O2I (space group P21/c); r²SCAN+D4; calculated widest gap in the density of states around E_F: 1.828 eV; calculated electronic gap between occupied and empty levels: 1.828 eV
cubic Nb2VMo (110) (space group F-43m), thickness t = 8.9 Å; PBEsol; calculated band gap: 0.00 eV